Task: estimate the r²SCAN result for K2HSI in P2_1/m, monoclinic.
Answer: static dielectric constant 5.8

Task: estimate the r²SCAN result for CaNiZnSi2 in I-4m2.
Answer: density of states within about 0.2 eV of the Fermi energy 0.367 states/eV per atom